DFT results

Formula, Symmetry, Functional, Shear elastic modulus [GPa], Tensile modulus [GPa]
CoNi3Ge4, Pmn21, r2SCAN, 72, 187
Zr2MoBCN, Cmcm, r2SCAN, 184, 448
Y4C7, P21/c, r2SCAN, 66, 167
Zr2Co3Ir, R-3m, r2SCAN, 74, 195
CdNiSi2O6, C2/c, r2SCAN+U, 54, 140
Pb3Ti4O12, R-3, PBEsol, 32, 77
CuO2, P21/c, r2SCAN+U+rVV10, 58, 151
Mo2Os2N, P63/mmc, r2SCAN, 208, 527